First-principles data

Mg5CdPt4Au2 in #139, at a pressure of 15 GPa / OFR2 (remark: doubtful) / density of states within about 0.4 eV of the Fermi level: 0.223 states/eV per atom